tetragonal Ti-Pt-In compound Ti$_2$Pt$_2$In [P4$_2$/mnm] by DFT (r2SCAN) => unscreened plasma frequency 3.06 eV, v$_F$,rms 3.17 ×10⁵ m/s, ρλ 17.6 ×10⁻¹⁶ Ω m², lowest Drude plasma frequency 2.32 eV, maximum plasma frequency 4.15 eV, ρλ product along the best axis 10.0 ×10⁻¹⁶ Ω m²
tetragonal Sr$_2$Pt$_4$GeSi$_3$ [P-4m2] by DFT (r2SCAN) => average Bader charge of Sr 1.41 e, average Bader charge of Pt -1.35 e, average Bader charge of Ge 0.36 e, average Bader charge of Si 0.74 e
Na2Cu2Si4O11 [P-1] by DFT (r2SCAN) => band-gap shift per unit pressure 9.6 meV/GPa, calculated dE_g/d ln V -0.47 eV, calculated direct-gap volume deformation potential a$_V$ -0.15 eV, log-log slope of magnetic moment versus volume -0.06, B 49.0 GPa
trigonal LiMnFeF$_6$ (lithium manganese iron fluoride) [P321] by r²SCAN+U => mean atomic volume 11.2 Å^3/atom